DFT results

When InAg₄Sc₅(100) surface [No. 123] (top layer In (out of Ag₄In), then 5 Sc) is calculated with r2SCAN, the workfunction is 3.87 eV.